Simulation summary

Q: What does r²SCAN give for PtAgAu2 (Cm)?
A: The resistivity times mean free path along worst axis is 12.9 ×10⁻¹⁶ Ω m².

Task: estimate the r²SCAN result for CdZn2S3 (Cc).
Answer: shear modulus 27.8 GPa, Young's modulus 73.9 GPa, Poisson ratio 0.33, density 4.40 g/cm³, hydrostatic bulk modulus 71.7 GPa and universal anisotropy index 0.99